Calculated properties

Compound & Symmetry & Theory & Remark & Result \\
\hline
tetragonal Ti3MoRu2 & P4/mmm, No. 123 & GAM & - & minimum optical phonon frequency ω_min at the Γ point (imaginary modes negative) 123.6 cm⁻¹ \\
orthorhombic ordered Ta1.5Nb0.5WAg & Pmm2, No. 25 & MS-B86bl & doubtful: it includes the strain energy of another functional's geometry & enthalpy of formation 0.17 eV per atom \\